First-principles data

NiAs2 in Pbca, (001) surface, no spin / r²SCAN / surface energy 0.76 J/m²
La4As2Se3 in No. 71 / r²SCAN / shear modulus 22 GPa / Young's modulus 57 GPa
Cu9O2 (copper oxide) in No. 115, (001) surface plane, slab: large / r²SCAN / adsorption energy of H by r2SCAN -0.50 eV / adsorption energy of O by r2SCAN 2.01 eV / adsorption energy of H less that of O by r2SCAN -2.51 eV
CsScIr5Si2 (cesium scandium iridium silicide) in No. 123 / r²SCAN / shear modulus 55 GPa / Young's modulus 135 GPa